First-principles data

Crystal  Symmetry  Theory  Formation energy per atom [eV per atom]
ordered FeSn₀.₅Ge₀.₅  Fm-3m  SevenNet-0 (machine-learned potential)  0.13